DFT results

Crystal & Space group & Case & Functional & Remark & Result \\
\hline
AgCuGa2 & Pmm2 & - & BEEF-vdW & - & density of states within about 0.2 eV of the Fermi level 0.289 states/eV per atom; mean Fermi velocity 8.693 10⁵ m/s \\
HfZr2Cu & P4/mmm & -0.8% biaxial strain in the (001) plane & r²SCAN+SOC & - & density of states within about 0.2 eV of the Fermi level 0.695 states/eV per atom; mean Fermi velocity 2.803 10⁵ m/s; energy relative to the unstrained cell 1.022 meV/atom; mean in-plane stress, positive in tension -1.160 GPa \\
B2 RhAl & Pm-3m & - & DFT (PBEsol) & - & density of states within about 0.2 eV of the Fermi level 0.274 states/eV per atom; mean Fermi velocity 4.911 10⁵ m/s; shear modulus (Hill average) 100.2 GPa; Young's modulus (Hill average) 259.8 GPa; elastic constant C11 314.9 GPa; elastic constant C12 162.0 GPa \\
Ni3InC & Pm-3m & - & hybrid DFT (HSE06) & - & density of states within about 0.2 eV of the Fermi level 0.284 states/eV per atom \\
CaLa₂InN & P4/mmm & on the lattice of SrLa2InN & hybrid DFT (HSE06) & - & density of states within about 0.2 eV of the Fermi level 0.261 states/eV per atom \\
W₂IrRh & Pmm2 & - & r²SCAN+SOC & - & density of states within about 0.2 eV of the Fermi level 0.652 states/eV per atom; mean Fermi velocity 5.177 10⁵ m/s \\
Ba₂HfTiRh₂As₄ & C222 & on the lattice of Ba2HfTiRh2P4 & DFT (PBEsol) & - & density of states within about 0.2 eV of the Fermi level 0.419 states/eV per atom \\
C15 NbCo₂ & Fd-3m & +3% uniaxial strain along [111] & r²SCAN-L & - & density of states within about 0.2 eV of the Fermi level 1.626 states/eV per atom; energy relative to the unstrained cell 10.71 meV/atom; uniaxial stress, positive in tension 9.238 GPa \\
AgAlF₆ & R-3 & - & PBEsol+SOC & doubtful: a missing or small moment may come from starting with too little spin, or none & density of states within about 0.2 eV of the Fermi level 1.317 states/eV per atom \\
ZrAu & Cmcm & - & DFT-LDA & - & density of states within about 0.2 eV of the Fermi level 1.184 states/eV per atom; mean Fermi velocity 2.386 10⁵ m/s \\
ε-TiO & - & +4.5% biaxial strain in the (0001) plane, other dimensions held & DFT (PBEsol) & - & density of states within about 0.2 eV of the Fermi level 0.166 states/eV per atom; energy relative to the unstrained cell 64.16 meV/atom; mean in-plane stress, positive in tension 20.65 GPa \\
ZrRh₂Au & P4/mmm & on the lattice of ZrRh2Cu & DFT (PBEsol) & - & density of states within about 0.2 eV of the Fermi level 0.710 states/eV per atom; mean Fermi velocity 3.591 10⁵ m/s \\